DFT results

Nb2Cu3O8 (P-1, #2), N substitutional on O (site 4 of 4), 1 of 16 replaced by DFT (PBEsol) (remark: not the ground state; doubtful: the moment doesn't fit the electron count, so bands are partly filled on this k-mesh) => density of states within about 0.4 eV of the Fermi energy 0.336 states/eV per atom, spin polarization near EF -4.52 %, net magnetic moment of the simulation cell (spin only) 3.903 μB, largest local magnetic moment (spin contribution) 0.518 μB
P, Te substitutional in a sheet, 1 of 48 replaced by DFT (r2SCAN) => length of lattice vector a 3.297 Å, cell length b 4.623 Å, thickness between the outermost atoms 2.887 Å, average distance from the impurity site to the 3 nearest atoms 2.674 Å, ΔA_atom/A_atom -0.034 %
MgCd2Zn3O6 (Pm), neutral Cd vacancy (site 2 of 2), 24-atom cell, from the pure elements by hybrid DFT (HSE06) (remark: doubtful: it includes the strain energy of another functional's geometry) => E_f 5.3 eV
Ga4Au3CuSc4 (Pm, #6) by DFT (LDA) (remark: doubtful: it includes the strain energy of another functional's geometry) => E_f -0.7 eV/atom